First-principles data

Compound & Space group & Method & Result \\
\hline
gallium aluminum oxide Ga₃Al₅O₁₂ & Cm, monoclinic & HSE06 & formation enthalpy -2.70 eV/atom \\
Ag₂Ga₂TeS₃ & C2, monoclinic & HSE06 & theoretical electronic band gap 1.90 eV \\